Task: estimate the HSE06 ΔSCF on r2SCAN geometries result for the (Hf<sub>Si</sub>–K<sub>i</sub>) defect complex in alpha-quartz SiO<sub>2</sub> (charge +1, atom: K with 8 O at 2.42 to 2.98 Å and 3 Si at 2.96 to 3.09 Å, part of the defect) (remark: such values missed their lab check, which had only other elements).
Answer: K 2p XPS chemical shift vs. interstitial K (q = +1) -0.12 eV